DFT results

crystal	case	method	remark	result
amorphous SiOCN with 11% H (modelled as Si40O40N18C10H14)	one Ne atom, at one cell's lowest site, centred 2.88 Å from the nearest atom of the undisturbed glass, closest contact Ne to H 2.87 Å	r2SCAN on r2SCAN+rVV10 geometries	not checked against measurements; the glass is a bond-switching model	incorporation energy relative to the isolated gas species (negative if bound) -0.05 eV
shorted PbTiO3-based FeCAP (P4mm phase, (001) orientation) with Pt(001) electrodes	17 cation planes thick, ending in TiO2, fcc Pt strained to fit the film, abrupt single-domain model, with Sn in place of all the outermost cations at its top interface	RPBE on r2SCAN+rVV10 geometries	not checked against measurements; carriers spilled into the film in r2SCAN+rVV10, so barriers and fields reflect a pinned band edge, not the interface	polarisation-induced change in mean electron barrier Δφn (both interfaces, up state minus down state) 1.11 eV
fluorinated MgO(111) (13.1 bridging F/nm²) after O → 2 F exchange at 3.3 sites per nm²	0.92 nm² cell	r2SCAN+rVV10	a rebuilt layer, which a real surface needn't reach	mean Bader charge of lifted surface Mg bonded to 2 F from the added atoms, before modification 1.76 e; mean Bader charge after the modification, lifted surface Mg bonded to 2 F of the added atoms 1.80 e; mean length of the intact back bonds to F before the modification (lifted surface Mg bonded to 2 F of the added atoms) 1.964 Å; mean length of the intact back bonds to F after the modification (lifted surface Mg bonded to 2 F of the added atoms) 1.995 Å
bare anatase TiO2(001)	etch step CH3Cl(g) → CH3 (on 1 O) + Cl (on 1 Ti) (CH3Cl breaking its C-Cl bond), 1.28 nm² cell	transition-state theory on ωB97M-V//r2SCAN+rVV10	not checked against measurements	log10 of the gas-surface reaction rate per open site in s⁻¹ at 1 Torr and 25 °C, gas phase as the initial state -6.0; log10 of the gas-surface reaction rate per open site in s⁻¹ at 1 Torr and 250 °C, gas phase as the initial state -2.8; log10 of the gas-surface reaction rate per open site in s⁻¹ at 1 Torr and 600 °C, gas phase as the initial state -0.8; log10(k/s⁻¹) from the adsorbed state at 25 °C -4.4; log10(k/s⁻¹) from the adsorbed state at 250 °C 2.7; log10(k/s⁻¹) from the adsorbed state at 600 °C 6.5